With r2SCAN meta-GGA, we obtain for triclinic Mn17ZrY [P1, no. 1] an average Bader volume of Y of 16.1 Å³, an average Bader volume of Zr of 17.2 Å³ and an average Bader volume of Mn of 15.8 Å³.
Calculations on cebaite-(Ce) (Ba3Ce2C5O15F2) with r2SCAN+U yield an average Bader volume of Ba of 23.6 Å³, an average Bader volume of Ce of 16.8 Å³, an average Bader volume of C of 3.1 Å³, an average Bader volume of O of 13.9 Å³ and an average Bader volume of F of 14.9 Å³.